When the N-decorated V_O near the interface between Al₂O₃ and In₀.₅Ga₀.₅As(110) (0.3 Å into the amorphous Al2O3 from interface 1, the upper (110) face of In0.5Ga0.5As against Al2O3) is calculated with HSE06 (remark: one site in one model; shallow levels aren't counted; includes a wider rearrangement of the stack), the stable charge state across the In₀.₅Ga₀.₅As band gap is 0.00 e.